{"compound": "Li8Be5(BO3)6", "space_group": "#2", "method": "DFT (r2SCAN)", "Bader volume averaged over Li sites [Å3]": 3.0, "Bader volume averaged over Be sites [Å3]": 1.4, "Bader volume averaged over B sites [Å3]": 1.5, "Bader volume averaged over O sites [Å3]": 15.1}
{"compound": "barium cobalt arsenide BaCo6As4", "space_group": "#139", "method": "DFT (r2SCAN)", "interband contribution to ε_2 at 3 eV": 9.0, "interband contribution to ε_2 at 5 eV": 7.3}
{"compound": "potassium bismuth tin sulfide K2Bi2SnS6", "space_group": "#12", "method": "r2SCAN+rVV10", "band center ε_5s − E_VBM of occupied Sn states [eV]": -7.94, "number of 5p electrons per tin atom in filled states": 2.0, "number of 3p electrons per sulfur atom in filled states": 4.8, "band center ε_3p − E_VBM of occupied S states [eV]": -2.15}
{"compound": "silver fluoride Ag5F2", "space_group": "#12", "method": "DFT (r2SCAN)", "partial DOS of Ag 4d states at E_F per eV and Ag atom": 0.043, "partial DOS of F 2p states at E_F per eV and F atom": 0.056}
{"compound": "Mg6RhIr intermetallic", "space_group": "#25", "method": "DFT (r2SCAN)", "wavelength of the reflectance dip [nm]": 410, "minimum reflectance of the dip [%]": 50}
{"compound": "LiH2F3", "space_group": "#62", "method": "hybrid DFT (HSE06)", "computed smallest direct gap [eV]": 10.64, "bandgap calculated with spin–orbit coupling (SOC) [eV]": 10.63}
{"compound": "tantalum cobalt arsenide TaCoAs", "space_group": "#189", "method": "DFT (r2SCAN)", "formation energy from the elements [eV atom⁻¹]": -0.29}
{"compound": "calcium lanthanum yttrium selenide CaLaY2Se4", "space_group": "#10", "method": "r2SCAN+rVV10", "number of 5d electrons per lanthanum atom in filled states": 2.3, "number of 4f electrons per lanthanum atom in filled states": 0.2, "DOS-weighted average of E − E_F over occupied La 4f states [eV]": -2.44, "number of 4d electrons per yttrium atom in filled states": 2.1, "number of 4p electrons per selenium atom in filled states": 4.7, "DOS-weighted average of E − E_F over occupied Se 4p states [eV]": -4.89}
{"compound": "SrAgIn2Sn intermetallic", "space_group": "#107", "method": "DFT (r2SCAN)", "Ag–Sn nearest-neighbor distance [Å]": 2.72, "Ag–In nearest-neighbor distance [Å]": 2.82, "Sr–Sn nearest-neighbor distance [Å]": 3.55}
{"compound": "cesium mercury chloride Cs2HgCl", "space_group": "#63", "method": "r2SCAN+rVV10", "Bader volume averaged over Cs sites [Å3]": 44.7, "Bader volume averaged over Hg sites [Å3]": 46.2, "Bader volume averaged over Cl sites [Å3]": 41.3}
{"compound": "Sr2Au7Zn12 intermetallic", "space_group": "#174", "method": "DFT (r2SCAN)", "Au–Zn nearest-neighbor distance [Å]": 2.56, "Sr–Au nearest-neighbor distance [Å]": 3.27, "Sr–Zn nearest-neighbor distance [Å]": 3.28}
{"compound": "CoAs2Te2O10", "space_group": "#2", "method": "r2SCAN+U", "computed energy gap [eV]": 2.75}
{"compound": "Eu2MgWO6", "space_group": "I4/m", "method": "DFT (r2SCAN)", "europium site moment [Bohr magnetons]": 6.65, "tungsten site moment [Bohr magnetons]": 0.16}
{"compound": "V2S3 (vanadium(III) sulfide)", "space_group": "#15", "method": "DFT (r2SCAN)", "formation energy from the elements [eV atom⁻¹]": -1.21}
{"compound": "cesium sodium vanadium selenide Cs2NaVSe4", "space_group": "#11", "method": "r2SCAN+rVV10", "formation energy relative to the convex hull [meV atom⁻¹]": 0.0, "cohesive energy per atom [eV atom⁻¹]": 3.56, "volumetric mass density [g cm⁻³]": 4.07}
{"compound": "strontium tin sulfide SrSn2S4", "space_group": "#62", "method": "r2SCAN+rVV10", "B/G": 3.29, "longitudinal acoustic velocity [km/s]": 3.89, "sound velocity v_T (shear mode) [km/s]": 1.81, "average speed of sound [km/s]": 2.04, "Θ_D [K]": 197, "κ_min [W/m-K]": 0.44}
{"compound": "manganese cobalt gallium carbide Mn2Co4Ga2C", "space_group": "#139", "method": "DFT (r2SCAN)", "remark": "metallic, and in good metals electrons carry most of the heat", "B/G": 2.04, "longitudinal acoustic velocity [km/s]": 6.36, "sound velocity v_T (shear mode) [km/s]": 3.46, "average speed of sound [km/s]": 3.86, "Θ_D [K]": 513, "κ_min [W/m-K]": 1.5}
{"compound": "C12H38CuN16O12", "space_group": "P-1", "method": "r2SCAN+rVV10", "O–H nearest-neighbor distance [Å]": 0.98, "N–H nearest-neighbor distance [Å]": 1.01, "C–H nearest-neighbor distance [Å]": 1.09, "C–N nearest-neighbor distance [Å]": 1.30, "O–N nearest-neighbor distance [Å]": 1.37, "Cu–N nearest-neighbor distance [Å]": 1.93}
{"compound": "ordered Ta0.5Nb0.5As2", "space_group": "#8", "method": "DFT (r2SCAN)", "shear modulus of elasticity [GPa]": 101, "tensile modulus [GPa]": 245, "Poisson ratio": 0.21, "volumetric mass density [g cm⁻³]": 8.75, "bulk modulus [GPa]": 138, "elastic anisotropy (universal index)": 0.26}
{"compound": "RuTeSe", "space_group": "P21/c", "method": "DFT (r2SCAN)", "number of 4d electrons per ruthenium atom in filled states": 7.4, "band center ε_4d − E_VBM of occupied Ru states [eV]": -2.17, "number of 5s electrons per tellurium atom in filled states": 1.7, "band center ε_5s − E_VBM of occupied Te states [eV]": -11.90, "number of 5p electrons per tellurium atom in filled states": 3.9, "band center ε_5p − E_VBM of occupied Te states [eV]": -3.93}
{"compound": "ScZr2Ru5B2", "space_group": "P4/mbm", "method": "DFT (r2SCAN)", "ħω_p (intraband, unscreened) [eV]": 3.20, "smallest eigenvalue of the unscreened plasma frequency tensor [eV]": 2.76, "ħω of the lowest plasmon [eV]": 14.07, "α_s (opaque sample) [%]": 44, "light transmittance τ_v of a 10 nm layer [%]": 24, "spectral width of the indefinite-permittivity range [eV]": 0.00}
{"compound": "LaIrIn intermetallic", "space_group": "#189", "method": "DFT (r2SCAN)", "Bader volume averaged over La sites [Å3]": 21.4, "Bader volume averaged over Ir sites [Å3]": 27.4, "Bader volume averaged over In sites [Å3]": 20.9}
{"compound": "ZrNiCuAl intermetallic", "space_group": "#216", "method": "DFT (r2SCAN)", "shear modulus of elasticity [GPa]": 55.6, "tensile modulus [GPa]": 149, "Poisson ratio": 0.34, "volumetric mass density [g cm⁻³]": 6.90, "bulk modulus [GPa]": 154, "elastic anisotropy (universal index)": 0.26}
{"compound": "Y5ZrPt6 intermetallic", "space_group": "#71", "method": "DFT (r2SCAN)", "ħω_p (intraband, unscreened) [eV]": 5.19, "smallest eigenvalue of the unscreened plasma frequency tensor [eV]": 4.44, "ħω of the lowest plasmon [eV]": 10.98, "plasmonic quality factor −ε_1/ε_2 at 633 nm": 0.24, "α_s (opaque sample) [%]": 40, "light transmittance τ_v of a 10 nm layer [%]": 40}